Relaxed structures from a DFT study of interstitial Mg at the perfect basal screw dislocation in AlN (P63mc)

They can include metastable forms and reference structures, such as a clean host or a free molecule. Learned potentials proposed many of the starting structures, and made any amorphous part.

The defect in the dipole's cell (Al288MgN288), relaxed in r2SCAN:
577
Lattice="16.2484 -14.9327 1.5532 16.1962 14.9327 -1.5536 0 0 12.4276" pbc="T T T"
N 22.717 7.209 -0.636
Al 10.139 7.74 -0.62
N 11.934 7.157 -0.45
Al 20.925 7.79 -0.476
N 20.934 9.684 -0.451
Al 11.947 10.216 -0.457
N 20.914 4.725 -0.394
Al 11.945 5.266 -0.4
N 17.331 7.178 -0.375
Al 15.537 7.76 -0.369
N 15.545 9.652 -0.363
Al 17.333 10.257 -0.354
Al 20.889 2.833 -0.272
N 15.538 4.681 -0.298
Al 17.326 5.285 -0.313
N 17.339 12.15 -0.276
N 11.93 2.185 -0.18
N 17.315 2.196 -0.163
Al 15.526 2.786 -0.16
Al 15.549 12.74 -0.248
Al 17.329 0.298 0.04
N 15.551 -0.301 0.088
N 20.918 -0.295 0.082
Al 11.962 0.284 0.145
Mg 25.345 0.258 0.123
Al 22.659 0.377 0.131
Al 15.553 -2.199 0.242
N 3.773 2.204 0.195
Al 20.938 -2.203 0.315
N 10.204 -0.307 0.348
Al 29.057 2.793 0.281
N 11.965 -2.798 0.355
N 22.716 -2.793 0.518
Al 10.18 -2.193 0.507
Al 7.441 2.788 0.516
N 10.162 -5.26 0.649
Al 22.746 -4.692 0.572
N 25.394 2.323 0.589
N 7.438 4.686 0.574
Al 25.438 5.274 0.7
N 26.398 -5.303 0.903
Al 6.533 -4.657 0.946
Al 9.227 5.263 0.942
N 9.218 7.163 0.924
Al 23.641 7.784 0.895
N 6.524 -2.759 0.973
Al 23.65 2.849 1.029
N 23.626 4.742 0.981
Al 26.434 -2.196 1.053
N 20.021 7.198 1.092
Al 12.846 7.742 1.108
N 12.858 9.625 1.099
Al 20.026 10.266 1.121
N 28.21 -2.835 1.215
Al 4.734 -2.19 1.184
N 9.179 2.186 1.225
N 12.848 4.68 1.182
N 18.225 4.698 1.247
Al 14.641 5.27 1.242
Al 20.013 5.307 1.164
N 14.64 7.162 1.185
Al 18.226 7.776 1.172
N 18.234 9.668 1.19
Al 14.646 10.238 1.191
Al 6.484 0.328 1.315
N 19.986 2.208 1.311
N 14.663 12.129 1.285
Al 18.234 12.745 1.288
N 4.723 -0.293 1.387
N 14.627 2.19 1.413
Al 12.838 2.786 1.36
Al 18.206 2.802 1.369
N 26.554 -0.396 1.475
N 31.805 -0.296 1.477
Al 1.133 0.306 1.487
Al 28.226 0.284 1.513
N 18.225 -0.3 1.614
Al 14.652 0.289 1.629
Al 19.991 0.315 1.583
N 14.653 -12.733 1.727
Al 18.237 -12.135 1.722
N 12.876 -0.306 1.717
N 23.75 -0.288 1.668
N 14.66 -2.793 1.819
Al 18.234 -2.2 1.787
N 28.152 2.199 1.833
Al 4.681 2.808 1.788
N 18.249 -10.238 1.858
Al 14.657 -9.655 1.893
Al 20.041 -9.65 1.927
N 14.655 -7.758 1.935
Al 18.244 -7.172 1.927
N 18.243 -5.277 1.901
Al 14.657 -4.69 1.917
N 20.014 -2.802 1.858
Al 12.868 -2.202 1.88
Al 9.225 0.272 1.894
N 6.438 2.183 1.941
N 12.865 -10.241 1.988
N 20.039 -7.76 1.998
Al 12.859 -7.172 2.022
N 12.865 -5.277 2.016
Al 20.035 -4.699 1.952
N 23.668 -5.319 2.139
N 9.239 -2.771 2.109
Al 23.668 -2.206 2.059
Al 26.368 2.82 2.09
Al 6.503 5.269 2.118
N 9.234 -7.748 2.224
Al 23.665 -7.207 2.199
Al 9.249 -4.671 2.216
N 26.368 4.712 2.23
Al 25.453 -4.729 2.416
N 7.453 -5.246 2.474
N 25.423 -2.85 2.498
Al 7.457 -2.181 2.514
N 10.155 4.681 2.543
Al 22.717 5.316 2.538
N 22.719 7.207 2.47
Al 10.134 7.761 2.491
N 22.662 2.19 2.629
Al 20.927 7.789 2.63
Al 11.967 10.197 2.647
N 3.827 -2.773 2.737
N 7.506 -0.286 2.722
N 20.924 4.716 2.711
Al 11.942 5.276 2.708
N 11.928 7.173 2.658
N 17.33 7.178 2.733
Al 15.536 7.76 2.739
N 15.544 9.651 2.745
N 20.935 9.683 2.657
Al 29.131 -2.201 2.791
Al 10.152 2.794 2.767
Al 20.902 2.82 2.818
N 15.538 4.681 2.81
Al 17.326 5.285 2.795
Al 17.333 10.256 2.753
N 17.339 12.149 2.832
Al 25.456 0.245 2.856
N 11.928 2.188 2.929
N 17.315 2.194 2.946
Al 15.527 2.786 2.949
Al 15.549 12.738 2.86
N 2.037 -0.29 3.013
N 29.17 -0.316 3.021
Al 3.814 0.315 2.992
Al 22.677 0.303 3.033
N 20.917 -0.31 3.141
Al 30.912 0.3 3.062
N 15.559 -0.301 3.201
Al 17.34 0.297 3.154
N 17.343 -12.73 3.257
Al 15.551 -12.138 3.294
Al 11.961 0.286 3.255
N 3.776 2.206 3.303
N 15.557 -10.242 3.433
Al 17.349 -9.65 3.421
Al 17.351 -4.686 3.45
N 17.352 -2.787 3.363
Al 15.558 -2.2 3.355
Al 20.922 -2.216 3.392
Al 29.049 2.778 3.397
N 20.953 -10.225 3.483
N 17.35 -7.754 3.48
Al 15.552 -7.172 3.488
N 15.558 -5.275 3.473
N 20.929 -5.303 3.528
N 22.666 -2.891 3.537
N 11.964 -2.801 3.464
N 10.204 -0.307 3.457
Al 11.961 -9.654 3.573
N 11.951 -7.756 3.588
Al 20.94 -7.191 3.569
Al 22.721 -4.753 3.643
Al 11.959 -4.695 3.577
Al 10.18 -2.193 3.616
N 25.391 2.141 3.623
Al 7.441 2.79 3.623
N 22.749 -7.758 3.746
N 7.439 4.687 3.68
Al 10.153 -7.17 3.757
N 10.161 -5.268 3.756
Al 25.442 5.279 3.806
N 26.388 -5.259 4.014
Al 26.482 -2.323 3.987
Al 9.223 5.273 4.046
N 9.211 7.178 4.026
Al 23.641 7.785 4
Al 6.535 -4.659 4.051
N 6.525 -2.761 4.08
Al 23.648 2.818 4.067
N 23.643 4.712 4.065
N 26.535 -0.466 4.188
N 20.021 7.196 4.195
Al 12.846 7.746 4.222
N 12.858 9.631 4.215
Al 20.026 10.264 4.228
N 28.236 -2.86 4.304
Al 4.735 -2.191 4.292
N 9.178 2.187 4.332
N 12.848 4.684 4.288
Al 14.641 5.272 4.349
Al 20.014 5.305 4.263
N 14.639 7.164 4.293
Al 18.227 7.776 4.279
N 18.233 9.669 4.298
Al 14.647 10.239 4.3
Al 6.485 0.328 4.423
N 19.999 2.199 4.403
N 18.228 4.695 4.351
N 14.654 12.131 4.392
Al 18.232 12.744 4.396
N 23.645 -0.49 4.461
N 4.725 -0.294 4.497
N 14.627 2.191 4.521
Al 12.839 2.789 4.467
Al 18.215 2.797 4.471
N 31.809 -0.299 4.591
Al 1.135 0.305 4.598
Al 28.195 0.254 4.575
N 18.266 -0.297 4.725
Al 14.655 0.291 4.738
Al 20.049 0.308 4.679
N 14.655 -12.733 4.84
Al 18.24 -12.133 4.831
N 12.878 -0.305 4.824
N 14.661 -2.793 4.928
Al 18.26 -2.196 4.903
N 28.107 2.156 4.943
Al 4.683 2.808 4.896
N 18.252 -10.236 4.967
Al 14.653 -9.66 5.005
Al 20.043 -9.646 5.04
N 14.651 -7.762 5.044
Al 18.25 -7.164 5.038
N 18.258 -5.266 5.014
Al 14.656 -4.691 5.026
N 20.061 -2.774 4.991
Al 12.869 -2.202 4.987
Al 9.225 0.273 5.002
N 6.439 2.182 5.048
N 12.862 -10.256 5.105
N 20.044 -7.754 5.117
Al 12.854 -7.179 5.134
N 12.864 -5.283 5.126
Al 20.054 -4.68 5.069
Al 23.534 -2.34 5.076
N 9.239 -2.773 5.216
Al 26.309 2.71 5.225
Al 6.504 5.273 5.221
N 9.234 -7.752 5.334
Al 23.668 -7.161 5.321
N 23.671 -5.234 5.268
Al 9.249 -4.674 5.322
N 26.337 4.638 5.328
Al 25.464 -4.657 5.536
Al 25.327 -0.581 5.479
N 7.453 -5.247 5.581
N 25.421 -2.667 5.566
Al 7.458 -2.183 5.621
N 10.154 4.684 5.646
Al 22.713 5.304 5.628
N 22.72 7.198 5.568
Al 10.133 7.766 5.589
N 22.691 2.274 5.672
Al 20.928 7.784 5.734
N 3.825 -2.775 5.845
N 7.507 -0.287 5.829
N 20.917 4.719 5.813
Al 11.941 5.277 5.815
N 11.926 7.174 5.765
N 17.33 7.178 5.839
Al 15.536 7.762 5.847
N 20.936 9.68 5.763
Al 11.957 10.219 5.757
Al 29.116 -2.209 5.898
Al 22.854 0.393 5.917
Al 10.151 2.796 5.872
Al 20.903 2.825 5.9
N 15.541 4.682 5.916
Al 17.33 5.284 5.9
N 15.541 9.654 5.855
Al 17.331 10.257 5.861
N 17.331 12.151 5.939
N 11.927 2.188 6.034
Al 15.538 12.739 5.967
N 2.035 -0.292 6.124
N 29.13 -0.324 6.097
Al 3.812 0.314 6.1
N 17.324 2.196 6.05
Al 15.533 2.786 6.055
Al 30.884 0.294 6.157
N 15.571 -0.299 6.304
N 21.056 -0.259 6.251
Al 17.357 0.299 6.254
N 17.343 -12.73 6.365
Al 15.55 -12.14 6.404
Al 11.961 0.286 6.361
N 3.775 2.205 6.409
N 15.559 -10.244 6.542
Al 17.349 -9.648 6.528
N 17.358 -2.783 6.467
Al 15.563 -2.198 6.459
Al 20.988 -2.162 6.538
Al 29.029 2.778 6.499
N 20.957 -10.227 6.591
N 17.35 -7.752 6.585
Al 15.553 -7.172 6.593
N 15.562 -5.275 6.579
N 20.975 -5.261 6.639
Al 17.354 -4.681 6.556
N 11.963 -2.801 6.57
N 10.205 -0.308 6.563
Al 11.934 -9.679 6.679
N 11.938 -7.773 6.696
Al 20.959 -7.165 6.678
Al 11.957 -4.693 6.682
Al 10.179 -2.193 6.722
Al 7.441 2.79 6.728
N 22.755 -7.756 6.847
Al 22.762 -4.659 6.82
N 22.788 -2.73 6.774
N 7.439 4.688 6.785
Al 10.148 -7.17 6.867
N 10.16 -5.269 6.864
N 25.35 2.363 6.947
Al 25.428 5.247 6.919
N 26.387 -5.254 7.098
N 26.469 -0.403 7.141
N 9.218 7.177 7.131
Al 23.639 7.773 7.105
Al 6.535 -4.662 7.158
N 6.524 -2.763 7.186
Al 23.553 2.88 7.229
N 23.598 4.75 7.195
Al 9.225 5.273 7.152
Al 26.461 -2.247 7.288
N 20.023 7.196 7.303
Al 12.842 7.749 7.329
N 12.849 9.635 7.32
Al 20.024 10.265 7.333
N 28.224 -2.831 7.42
Al 4.734 -2.191 7.398
Al 24.95 0.592 7.411
N 9.177 2.186 7.436
N 12.849 4.681 7.392
Al 20.017 5.304 7.371
N 14.637 7.165 7.399
Al 18.227 7.775 7.385
N 18.232 9.669 7.404
Al 14.639 10.244 7.409
Al 6.484 0.329 7.529
N 20.02 2.216 7.51
N 18.231 4.695 7.459
Al 14.641 5.272 7.455
N 14.644 12.138 7.502
Al 18.228 12.745 7.501
N 4.724 -0.295 7.604
Al 28.138 0.271 7.647
N 14.63 2.19 7.624
Al 12.841 2.787 7.571
Al 18.225 2.798 7.576
N 31.785 -0.298 7.692
Al 1.12 0.303 7.702
N 18.29 -0.288 7.816
Al 14.658 0.29 7.839
Al 20.085 0.325 7.766
N 14.635 -12.736 7.94
Al 18.24 -12.133 7.938
N 12.88 -0.305 7.928
N 14.662 -2.793 8.03
Al 18.27 -2.19 8.002
Al 4.681 2.807 8.001
N 18.255 -10.235 8.072
Al 14.647 -9.661 8.108
Al 20.045 -9.641 8.143
N 14.649 -7.762 8.148
Al 18.252 -7.164 8.142
N 18.263 -5.267 8.116
Al 14.656 -4.689 8.129
N 20.064 -2.778 8.08
Al 12.87 -2.202 8.091
Al 9.224 0.272 8.107
N 28.1 2.18 8.052
N 12.851 -10.256 8.208
N 20.049 -7.747 8.215
Al 12.853 -7.176 8.233
N 12.864 -5.281 8.227
Al 20.057 -4.679 8.171
N 6.438 2.182 8.153
N 9.237 -2.773 8.322
Al 6.503 5.265 8.328
N 9.233 -7.77 8.436
Al 23.668 -7.174 8.428
N 23.684 -5.271 8.383
Al 9.246 -4.673 8.427
Al 23.772 -2.197 8.413
Al 26.356 2.847 8.42
N 26.356 4.728 8.474
N 24.044 -0.36 8.649
N 7.453 -5.255 8.686
Al 25.491 -4.716 8.671
Al 7.457 -2.182 8.727
N 22.717 7.213 8.688
Al 10.138 7.746 8.712
N 25.523 -2.844 8.765
N 10.155 4.679 8.751
Al 22.705 5.327 8.764
Al 20.924 7.791 8.843
N 7.506 -0.286 8.935
N 22.657 2.2 8.901
N 20.917 4.721 8.93
Al 11.945 5.27 8.921
N 11.933 7.162 8.873
N 17.33 7.178 8.945
N 20.934 9.684 8.87
Al 11.95 10.217 8.872
N 3.823 -2.774 8.95
Al 29.102 -2.204 9.022
Al 10.152 2.792 8.976
Al 20.89 2.83 9.042
N 15.54 4.68 9.022
Al 17.329 5.284 9.006
Al 15.535 7.762 8.953
N 15.54 9.655 8.959
Al 17.33 10.258 8.967
N 17.33 12.152 9.045
N 11.928 2.186 9.139
Al 15.537 12.74 9.075
N 2.028 -0.291 9.226
N 29.074 -0.309 9.197
Al 3.808 0.313 9.204
N 17.327 2.195 9.153
Al 15.534 2.784 9.159
Al 17.359 0.297 9.35
Al 30.857 0.29 9.259
N 15.571 -0.299 9.404
N 20.919 -0.311 9.395
N 17.337 -12.731 9.467
Al 15.544 -12.143 9.504
Al 11.961 0.285 9.465
Al 22.617 0.355 9.508
N 3.772 2.203 9.514
N 15.556 -10.245 9.643
Al 17.347 -9.65 9.631
N 17.358 -2.784 9.563
Al 15.564 -2.198 9.561
Al 20.964 -2.214 9.641
Al 29.049 2.785 9.6
N 20.954 -10.228 9.695
N 17.349 -7.754 9.688
Al 15.553 -7.171 9.697
N 15.561 -5.274 9.682
N 20.964 -5.271 9.745
Al 17.354 -4.682 9.658
N 11.963 -2.801 9.674
N 10.204 -0.309 9.667
Al 11.954 -9.644 9.79
N 11.948 -7.75 9.801
Al 20.956 -7.171 9.784
Al 11.957 -4.694 9.786
Al 10.179 -2.194 9.827
Al 7.44 2.783 9.833
Al 22.761 -4.689 9.915
N 22.751 -2.795 9.876
N 7.437 4.678 9.891
N 22.751 -7.768 9.954
Al 10.148 -7.168 9.967
N 10.159 -5.267 9.966
Al 25.089 0.296 10.035
N 25.349 2.2 9.969
Al 25.43 5.315 10.036
N 26.398 -5.297 10.242
N 9.212 7.153 10.244
Al 23.633 7.797 10.218
Al 6.534 -4.66 10.263
N 6.523 -2.761 10.291
N 23.627 4.736 10.304
Al 9.223 5.258 10.26
Al 26.443 -2.225 10.403
Al 23.601 2.857 10.385
N 20.02 7.2 10.411
Al 12.846 7.746 10.435
N 12.856 9.63 10.428
Al 20.025 10.266 10.441
N 28.219 -2.837 10.541
Al 4.733 -2.191 10.503
N 9.178 2.184 10.543
N 12.85 4.676 10.5
Al 20.011 5.31 10.484
N 14.64 7.163 10.505
Al 18.225 7.777 10.492
N 18.232 9.67 10.51
Al 14.641 10.243 10.516
Al 6.483 0.326 10.637
N 19.999 2.203 10.635
N 18.226 4.696 10.567
Al 14.641 5.27 10.561
N 14.65 12.136 10.612
Al 18.231 12.745 10.606
N 4.722 -0.295 10.708
N 14.63 2.188 10.729
Al 12.841 2.783 10.677
Al 18.212 2.799 10.689
N 26.524 -0.413 10.752
N 31.78 -0.296 10.79
Al 1.117 0.303 10.804
Al 28.187 0.291 10.825
N 18.239 -0.298 10.938
Al 14.656 0.288 10.942
Al 20.008 0.309 10.917
N 14.641 -12.74 11.044
Al 18.237 -12.135 11.041
N 12.878 -0.306 11.033
N 14.66 -2.792 11.133
Al 18.248 -2.199 11.11
Al 4.679 2.804 11.107
N 18.251 -10.237 11.177
Al 14.655 -9.656 11.213
Al 20.042 -9.646 11.247
Al 18.249 -7.168 11.247
N 18.253 -5.272 11.222
Al 14.657 -4.688 11.234
N 20.038 -2.789 11.19
Al 12.868 -2.202 11.196
N 23.655 -0.248 11.181
Al 9.224 0.27 11.213
N 28.128 2.204 11.151
N 12.866 -10.247 11.307
N 14.652 -7.758 11.254
N 20.044 -7.753 11.32
Al 12.858 -7.167 11.342
N 12.864 -5.275 11.334
Al 20.048 -4.688 11.279
N 6.438 2.181 11.262
N 9.239 -2.772 11.428
Al 23.671 -2.184 11.439
Al 6.499 5.256 11.432
N 9.226 -7.727 11.548
Al 23.668 -7.188 11.534
N 23.677 -5.29 11.486
Al 9.249 -4.672 11.534
Al 26.346 2.813 11.469
N 26.361 4.716 11.535
N 7.45 -5.239 11.796
Al 25.468 -4.696 11.772
Al 7.457 -2.184 11.833
N 25.44 -2.801 11.881
N 10.156 4.674 11.862
Al 22.709 5.319 11.872
N 7.506 -0.288 12.042
N 22.655 2.234 12.01
N 3.825 -2.773 12.057
Al 29.107 -2.2 12.128
Al 10.152 2.789 12.085
N 2.03 -0.29 12.329
N 29.132 -0.307 12.339
Al 3.809 0.314 12.311
Al 30.89 0.298 12.379
N 17.339 -12.732 12.574
Al 15.548 -12.142 12.609
N 15.558 -10.244 12.75
Al 17.348 -9.651 12.738
N 17.342 -2.79 12.672
N 20.95 -10.234 12.801
N 17.348 -7.756 12.795
Al 15.552 -7.17 12.804
N 15.555 -5.275 12.79
N 20.954 -5.284 12.85
Al 17.347 -4.687 12.765
Al 11.956 -9.649 12.887
N 11.949 -7.75 12.906
Al 20.952 -7.181 12.889
Al 11.96 -4.691 12.895
N 22.744 -7.783 13.056
Al 10.153 -7.159 13.081
